Computed values

SrAgAlF6 (P-31c)
functional: r2SCAN meta-GGA
electron density-of-states effective mass: 0.60 m0
effective conduction band density of states (300 K): 1.2e+19 cm⁻³
energy difference between the first and second conduction bands: 1.13 eV
valence-band density-of-states effective mass: 44 m0
effective valence band density of states (300 K): 7.4e+21 cm⁻³
splitting of the top two valence bands: 0.00 eV

monoclinic Ag2UO2(PO4)2 (C2/m, #12)
functional: r2SCAN meta-GGA
electron density-of-states effective mass: 9.2 m0
effective conduction band density of states (300 K): 7e+20 cm⁻³
gap to the next-higher conduction band in the same spin channel: 0.00 eV
hole effective mass: 3.2 m0
valence-band density-of-states effective mass: 4.2 m0
effective valence band density of states (300 K): 2.2e+20 cm⁻³

triclinic BaSnH2Cl8 (P-1, #2)
functional: r²SCAN+rVV10
electron density-of-states effective mass: 1.0 m0
effective conduction band density of states (300 K): 2.5e+19 cm⁻³
energy difference between the first and second conduction bands: 2.84 eV
hole effective mass: 3.3 m0
valence-band density-of-states effective mass: 3.6 m0
effective valence band density of states (300 K): 1.7e+20 cm⁻³

Rb4YPu3O12 (I4/mmm)
functional: r2SCAN meta-GGA
electron density-of-states effective mass: 17 m0
effective conduction band density of states (300 K): 1.8e+21 cm⁻³
gap to the next-higher conduction band in the same spin channel: 0.00 eV
energy offset to the CBM of the other spin channel: 0.04 eV
hole effective mass: 3.6 m0
valence-band density-of-states effective mass: 3.8 m0

weberite-type La3TaO7 (Cmcm, #63)
functional: r2SCAN meta-GGA
electron density-of-states effective mass: 5.7 m0
effective conduction band density of states (300 K): 3.4e+20 cm⁻³
energy difference between the first and second conduction bands: 0.29 eV
hole effective mass: 2.2 m0
valence-band density-of-states effective mass: 3.0 m0
effective valence band density of states (300 K): 1.3e+20 cm⁻³

tetragonal magnesium iron chromium oxide MgFe3Cr8O16 (P-4m2, #115)
functional: r²SCAN+U
electron density-of-states effective mass: 0.68 m0
effective conduction band density of states (300 K): 1.4e+19 cm⁻³
gap to the next-higher conduction band in the same spin channel: 0.05 eV
energy offset to the CBM of the other spin channel: 0.38 eV
hole effective mass: 11 m0
valence-band density-of-states effective mass: 8.1 m0

monoclinic strontium calcium silver fluoride SrCaAg2F6 (P21/c, #14)
functional: r2SCAN meta-GGA
electron density-of-states effective mass: 0.55 m0
effective conduction band density of states (300 K): 1e+19 cm⁻³
energy difference between the first and second conduction bands: 1.70 eV
hole effective mass: 7.6 m0
valence-band density-of-states effective mass: 13 m0
effective valence band density of states (300 K): 1.1e+21 cm⁻³

triclinic Yb2Te2S2O13 (P-1, #2)
functional: r2SCAN meta-GGA
electron density-of-states effective mass: 20 m0
effective conduction band density of states (300 K): 2.2e+21 cm⁻³
gap to the next-higher conduction band in the same spin channel: 0.09 eV
hole effective mass: 36 m0
valence-band density-of-states effective mass: 16 m0
effective valence band density of states (300 K): 1.7e+21 cm⁻³

tetragonal barium silver tantalum oxide BaAg2Ta2O7 (I4/mmm, #139)
functional: r2SCAN meta-GGA
electron density-of-states effective mass: 0.61 m0
effective conduction band density of states (300 K): 1.2e+19 cm⁻³
energy difference between the first and second conduction bands: 0.83 eV
hole effective mass: 2.2 m0
valence-band density-of-states effective mass: 5.0 m0
effective valence band density of states (300 K): 2.8e+20 cm⁻³

KFe2Se3 (Cmcm)
functional: r2SCAN meta-GGA
electron density-of-states effective mass: 6.5 m0
effective conduction band density of states (300 K): 4.1e+20 cm⁻³
gap to the next-higher conduction band in the same spin channel: 0.00 eV
hole effective mass: 1.4 m0
valence-band density-of-states effective mass: 2.1 m0
effective valence band density of states (300 K): 7.6e+19 cm⁻³

trigonal CdNiIO6 (P-31c, #163)
functional: r2SCAN meta-GGA
electron density-of-states effective mass: 7.6 m0
effective conduction band density of states (300 K): 5.3e+20 cm⁻³
gap to the next-higher conduction band in the same spin channel: 0.01 eV
hole effective mass: 5.2 m0
valence-band density-of-states effective mass: 4.7 m0
effective valence band density of states (300 K): 2.6e+20 cm⁻³

monoclinic Ca2ScSbO6 (P21/m, #11)
functional: r2SCAN meta-GGA
electron density-of-states effective mass: 0.56 m0
effective conduction band density of states (300 K): 1e+19 cm⁻³
energy difference between the first and second conduction bands: 1.62 eV
hole effective mass: 1.5 m0
valence-band density-of-states effective mass: 3.9 m0
effective valence band density of states (300 K): 2e+20 cm⁻³

rhombohedral HfH2Po (R3m, #160)
functional: r2SCAN meta-GGA
electron density-of-states effective mass: 1.2 m0
effective conduction band density of states (300 K): 3.2e+19 cm⁻³
energy difference between the first and second conduction bands: 0.94 eV
hole effective mass: 0.26 m0
valence-band density-of-states effective mass: 1.4 m0
effective valence band density of states (300 K): 4.2e+19 cm⁻³

monoclinic magnesium tantalum nitride Mg2TaN3 (C2/c, #15)
functional: r2SCAN meta-GGA
electron density-of-states effective mass: 1.1 m0
effective conduction band density of states (300 K): 3.1e+19 cm⁻³
energy difference between the first and second conduction bands: 1.35 eV
hole effective mass: 0.66 m0
valence-band density-of-states effective mass: 0.71 m0
effective valence band density of states (300 K): 1.5e+19 cm⁻³

Rb2Ca2BiAs (P4mm)
functional: r²SCAN+rVV10
electron density-of-states effective mass: 0.22 m0
effective conduction band density of states (300 K): 2.6e+18 cm⁻³
energy difference between the first and second conduction bands: 0.91 eV
hole effective mass: 2.5 m0
valence-band density-of-states effective mass: 12 m0
effective valence band density of states (300 K): 1.1e+21 cm⁻³

BaSrYWO6 (P2)
functional: r²SCAN+U
electron density-of-states effective mass: 1.2 m0
effective conduction band density of states (300 K): 3.4e+19 cm⁻³
gap to the next-higher conduction band in the same spin channel: 0.02 eV
energy offset to the CBM of the other spin channel: 0.43 eV
hole effective mass: 3.8 m0
valence-band density-of-states effective mass: 4.8 m0

tetragonal strontium tin selenide Sr3SnSe4 (P4/mmm, #123)
functional: r²SCAN+rVV10
electron density-of-states effective mass: 0.63 m0
effective conduction band density of states (300 K): 1.3e+19 cm⁻³
energy difference between the first and second conduction bands: 0.77 eV
hole effective mass: 0.16 m0
valence-band density-of-states effective mass: 0.62 m0
effective valence band density of states (300 K): 1.2e+19 cm⁻³

monoclinic Na2Sc2TeS6 (C2/m, #12)
functional: r2SCAN meta-GGA
electron density-of-states effective mass: 5.1 m0
effective conduction band density of states (300 K): 2.9e+20 cm⁻³
energy difference between the first and second conduction bands: 0.01 eV
hole effective mass: 1.2 m0
valence-band density-of-states effective mass: 5.3 m0
effective valence band density of states (300 K): 3e+20 cm⁻³

tetragonal sodium strontium iridium oxide Na2SrIrO4 (I-4m2, #119)
functional: r2SCAN meta-GGA
electron density-of-states effective mass: 19 m0
effective conduction band density of states (300 K): 2e+21 cm⁻³
gap to the next-higher conduction band in the same spin channel: 0.01 eV
hole effective mass: 6.5 m0
valence-band density-of-states effective mass: 5.6 m0
effective valence band density of states (300 K): 3.3e+20 cm⁻³

trigonal barium gallium antimonide BaGaSb (P3m1, #156)
functional: r²SCAN+rVV10
electron density-of-states effective mass: 0.29 m0
effective conduction band density of states (300 K): 3.9e+18 cm⁻³
energy difference between the first and second conduction bands: 1.65 eV
hole effective mass: 0.30 m0
valence-band density-of-states effective mass: 1.5 m0
effective valence band density of states (300 K): 4.6e+19 cm⁻³

Ti2Pt2InBi (I-42d)
functional: r2SCAN meta-GGA
electron density-of-states effective mass: 2.0 m0
effective conduction band density of states (300 K): 7.2e+19 cm⁻³
energy difference between the first and second conduction bands: 0.00 eV
hole effective mass: 1.4 m0
valence-band density-of-states effective mass: 4.0 m0
effective valence band density of states (300 K): 2e+20 cm⁻³

monoclinic silver carbonate
functional: r2SCAN meta-GGA
electron density-of-states effective mass: 0.90 m0
effective conduction band density of states (300 K): 2.1e+19 cm⁻³
energy difference between the first and second conduction bands: 1.63 eV
hole effective mass: 1.2 m0
valence-band density-of-states effective mass: 2.8 m0
effective valence band density of states (300 K): 1.2e+20 cm⁻³

rhombohedral magnesium mercury chloride Mg3HgCl8 (R-3m, #166)
functional: r²SCAN+rVV10
electron density-of-states effective mass: 0.50 m0
effective conduction band density of states (300 K): 9e+18 cm⁻³
energy difference between the first and second conduction bands: 2.87 eV
hole effective mass: 1.8 m0
valence-band density-of-states effective mass: 7.1 m0
effective valence band density of states (300 K): 4.7e+20 cm⁻³

monoclinic Gd3Si2S8Br (C2/c, #15)
functional: r2SCAN meta-GGA
electron density-of-states effective mass: 36 m0
effective conduction band density of states (300 K): 5.4e+21 cm⁻³
gap to the next-higher conduction band in the same spin channel: 0.00 eV
hole effective mass: 2.2 m0
valence-band density-of-states effective mass: 4.2 m0
effective valence band density of states (300 K): 2.1e+20 cm⁻³

cubic In8As7P (F-43m, #216)
functional: r²SCAN+rVV10
electron density-of-states effective mass: 0.021 m0
effective conduction band density of states (300 K): 7.4e+16 cm⁻³
energy difference between the first and second conduction bands: 0.97 eV
hole effective mass: 0.43 m0
valence-band density-of-states effective mass: 1.3 m0
effective valence band density of states (300 K): 3.9e+19 cm⁻³

orthorhombic potassium lead actinium chloride KPb2AcCl8 (Pmmm, #47)
functional: r²SCAN+rVV10
electron density-of-states effective mass: 0.51 m0
effective conduction band density of states (300 K): 9.2e+18 cm⁻³
energy difference between the first and second conduction bands: 1.23 eV
hole effective mass: 1.7 m0
valence-band density-of-states effective mass: 2.3 m0
effective valence band density of states (300 K): 8.8e+19 cm⁻³

cubic barium aluminum osmium oxide Ba2AlOsO6 (Fm-3m, #225)
functional: r2SCAN meta-GGA
electron density-of-states effective mass: 1.8 m0
effective conduction band density of states (300 K): 6.1e+19 cm⁻³
gap to the next-higher conduction band in the same spin channel: 0.51 eV
hole effective mass: 2.0 m0
valence-band density-of-states effective mass: 3.1 m0
effective valence band density of states (300 K): 1.3e+20 cm⁻³

hexagonal gadolinium manganese aluminum sulfide Gd3MnAlS7 (P63, #173)
functional: r2SCAN meta-GGA
electron density-of-states effective mass: 8.7 m0
effective conduction band density of states (300 K): 6.5e+20 cm⁻³
gap to the next-higher conduction band in the same spin channel: 0.00 eV
hole effective mass: 4.9 m0
valence-band density-of-states effective mass: 5.7 m0
effective valence band density of states (300 K): 3.4e+20 cm⁻³

NaUSb2S6 (R3)
functional: r²SCAN+rVV10
electron density-of-states effective mass: 6.8 m0
effective conduction band density of states (300 K): 4.5e+20 cm⁻³
gap to the next-higher conduction band in the same spin channel: 0.02 eV
energy offset to the CBM of the other spin channel: 0.24 eV
hole effective mass: 19 m0
valence-band density-of-states effective mass: 6.3 m0

monoclinic MgMn3(P2O7)2 (P21/c, #14)
functional: r²SCAN+U
electron density-of-states effective mass: 0.34 m0
effective conduction band density of states (300 K): 5e+18 cm⁻³
gap to the next-higher conduction band in the same spin channel: 0.62 eV
energy offset to the CBM of the other spin channel: 0.18 eV
hole effective mass: 36 m0
valence-band density-of-states effective mass: 20 m0

monoclinic Cu2(PO4)F (C2/c, #15)
functional: r2SCAN meta-GGA
electron density-of-states effective mass: 11 m0
effective conduction band density of states (300 K): 9.6e+20 cm⁻³
gap to the next-higher conduction band in the same spin channel: 0.07 eV
hole effective mass: 18 m0
valence-band density-of-states effective mass: 15 m0
effective valence band density of states (300 K): 1.4e+21 cm⁻³

tetragonal Fr-Rb-Au compound FrRb4Au5 (P4/mmm, #123)
functional: r2SCAN meta-GGA
electron density-of-states effective mass: 0.56 m0
effective conduction band density of states (300 K): 1.1e+19 cm⁻³
energy difference between the first and second conduction bands: 0.27 eV
hole effective mass: 0.22 m0
valence-band density-of-states effective mass: 0.21 m0
effective valence band density of states (300 K): 2.4e+18 cm⁻³